Simulation summary

Formula & Space group & System & Functional & Remark & Result \\
\hline
bismuth(10$\bar{1}$1) surface & R$\bar{3}$m & A7 structure, 18.7 Å slab, with a stepped cut in a cell of 9.06 × 9.80 Å at 62°, on one of the slab's two faces, for the Bi atom 0.53 Å below the outermost atom & r2SCAN & may depend on the slab's thickness & QTAIM atomic charge -0.01 e; shortest Bi-Bi interatomic distance 3.019 Å \\
the gas-phase ligand exchange MoH2Cp2 + SiCl4 → MoHCp2Cl + SiHCl3 & - & - & transition-state theory with Eckart tunneling on r²SCAN-D4//ωB97X-D3(BJ) & not checked against measurements & log10(k$_{∞}$/cm³ molecule⁻¹ s⁻¹) at 100 °C -34.0; log10(k$_{∞}$/cm³ molecule⁻¹ s⁻¹) at 200 °C -30.0; log10(k$_{∞}$/cm³ molecule⁻¹ s⁻¹) at 300 °C -27.4; log10(k$_{∞}$/cm³ molecule⁻¹ s⁻¹) at 400 °C -25.5 \\